First-principles data

With PBEsol, we obtain for MgPdAg6 (space group Fmmm) a density of states within about 0.4 eV of the Fermi energy of 0.321 states/eV per atom.